First-principles data

We ran r2SCAN on the Ta-V-Ga compound TaV2Ga2 in P4/mbm and found that its density of states at the Fermi level with spin-orbit coupling is 0.39 per eV per atom.
We ran r2SCAN on the Ba-In-Sn compound BaInSn in P6_3/mmc and found that its density of states at the Fermi level with spin-orbit coupling is 0.22 per eV per atom.
When Pb2ZnFeO6 (lead zinc iron oxide) in R3 is calculated with r²SCAN+U, the density of states at the Fermi level with spin-orbit coupling is 0.08 per eV per atom.
We ran r2SCAN on AgTa2O6 in P4/mmm and found that its density of states at the Fermi level with spin-orbit coupling is 0.51 per eV per atom.